Calculated properties

- Nb3Mo3PtAl (space group Pmm2): vdW-DF-C09 N(E) within ~0.2 eV of EF 1.155 states/eV per atom
- RhCu₂Al (space group P2/m, No. 10), on the lattice of NiCu2Al: GGA-PBEsol N(E) within ~0.2 eV of EF 0.382 states/eV per atom, mean magnitude of the group velocity on the Fermi surface 5.665 10⁵ m/s